{"compound": "AlTi2N3", "space_group": "P-3m1", "method": "r2SCAN", "average volume per atom [Å3/atom]": 9.1}
{"compound": "SiB2O5", "space_group": "R32", "method": "r2SCAN+rVV10", "average volume per atom [Å3/atom]": 14.4}
{"compound": "Lu4V4GeSi3", "space_group": "Amm2", "method": "r2SCAN", "average volume per atom [Å3/atom]": 17.9}
{"compound": "Si2Sb2Te", "space_group": "P3m1", "method": "r2SCAN+rVV10", "average volume per atom [Å3/atom]": 27.9}
{"compound": "SnNb2O7", "space_group": "C2/c", "method": "r2SCAN+rVV10", "average volume per atom [Å3/atom]": 11.9}
{"compound": "HfMnSiH", "space_group": "P4/nmm", "method": "r2SCAN", "average volume per atom [Å3/atom]": 11.8}
{"compound": "Y2CoVN4", "space_group": "P-1", "method": "r2SCAN", "average volume per atom [Å3/atom]": 11.8}
{"compound": "Co3In3P4", "space_group": "Cmc21", "system": "no spin", "method": "r2SCAN+rVV10", "average volume per atom [Å3/atom]": 16.3}
{"compound": "ZrFe4P2", "space_group": "P42/mnm", "method": "r2SCAN", "average volume per atom [Å3/atom]": 12.8}
{"compound": "FeSeF7", "space_group": "R3c", "method": "r2SCAN+U+rVV10", "average volume per atom [Å3/atom]": 17.2}
{"compound": "AuRuF7", "space_group": "Pnma", "method": "r2SCAN+rVV10", "average volume per atom [Å3/atom]": 14.9}
{"compound": "Sc3RhB2", "space_group": "Cm", "method": "r2SCAN", "average volume per atom [Å3/atom]": 14.9}